Calculated properties

TaK2FrTe4 (space group I-42m, tetragonal) was studied in r²SCAN+rVV10, where its distance to the next valence band equals 0.15 eV.

Within r2SCAN, Rb2MgSe2O6 (space group R-3m, rhombohedral) is found to have a distance to the next valence band of 0.06 eV.

Within r2SCAN, Na3Ca2NbS6 (space group C2/m) is found to have a distance to the next valence band of 0.01 eV.

PtLi8O6 (space group R-3, rhombohedral) was studied in r2SCAN, where its distance to the next valence band equals 0.16 eV.

Ga2SeS2 (space group Cc, monoclinic) was studied in r2SCAN, where its distance to the next valence band equals 0.24 eV.

Sb3SeBr7 (space group P3m1, trigonal) was studied in r²SCAN+rVV10, where its distance to the next valence band equals 0.12 eV.

Within r2SCAN, Ag5DyBa2S6 (space group C2/m, monoclinic) is found to have a distance to the next valence band of 0.33 eV.

Ag4P3Se4 (space group P-1, triclinic) was studied in r2SCAN, where its distance to the next valence band equals 0.08 eV.